molybdenum gallium germanide MoGaGe (P3212); r²SCAN; formation energy from the elements -0.14 eV atom⁻¹
AgCO2N6 (P2/c); r2SCAN shifted to the HSE06 gap; refractive index at 589 nm for light polarized along b 1.82; refractive index at 589 nm nearly normal to the ab plane 1.89; n(589 nm) at 6° from the a axis 2.09
cesium vanadium sulfide Cs4VS4 (P42/nmc); r2SCAN+rVV10; EFG Vzz (Cs) 5.48 ×10²¹ V/m²; Cs-site field-gradient asymmetry parameter 0.23; Cs quadrupolar coupling constant CQ (absolute value) 0.455 MHz; frequency of the uppermost Cs NQR line 0.097 MHz; EFG Vzz (V) -6.45 ×10²¹ V/m²; V-site field-gradient asymmetry parameter 0.00
HfRbH2Cl8 (P-1); r2SCAN+rVV10; a-axis electron effective mass 6.2 m_0; electron effective mass at 17° from the b axis 28 m_0
Cd3BO7P (Pna21); r²SCAN; avg. Bader charge (Cd) 1.39 e; avg. Bader charge (B) 2.41 e; avg. Bader charge (P) 3.86 e; avg. Bader charge (O) -1.49 e
intermetallic Sr2AuIn3 (Cm); r²SCAN; compression modulus 46 GPa
Sc7SbS5 (Cmcm); r²SCAN; elastic constant C44 41.9 GPa; elastic constant C55 51.7 GPa; elastic constant C66 79.9 GPa
C14H8CuN6O2 (P-1); r2SCAN+rVV10; magnetic moment on the copper atom 0.55 μB; magnetic moment on the oxygen atom 0.04 μB
nickel platinum selenide Ni2PtSe4 (Fd-3m); r²SCAN; avg. Bader charge (Ni) 0.48 e; avg. Bader charge (Pt) -0.07 e; avg. Bader charge (Se) -0.22 e
titanium indium antimonide Ti4InSb (C2/m); r²SCAN; resistivity–mean free path product along the worst axis 29.4 ×10⁻¹⁶ Ω m²
Na2LaBiO4 (P2/m); r²SCAN; Bi quadrupolar coupling constant CQ (absolute value) 88.8 MHz; frequency of the uppermost Bi NQR line 14.4 MHz
CuAgAuZn3 (P21/m); r²SCAN; atomic volume 14.9 A^3/atom
cesium lead manganese chloride CsPbMnCl6 (P1); HSE06; max abs(m) in Mn atomic spheres 3.70 μB
TaBa2Se2S2 (I4/mmm); r2SCAN+rVV10; S quadrupolar coupling constant CQ (absolute value) 2.92 MHz; frequency of the uppermost S NQR line 1.67 MHz
zirconium ruthenium arsenide Zr4Ru7As6 (Im-3m); HSE06; calculated bandgap energy 0.00 eV
TaMnNi4 (F-43m); r²SCAN; shear modulus G 122 GPa; elastic modulus (E) 308 GPa; Poisson's ratio ν 0.26; mass density 10.8 g/cm3; K 217 GPa; universal anisotropy index (5G_V/GR + KV/KR − 6) 0.10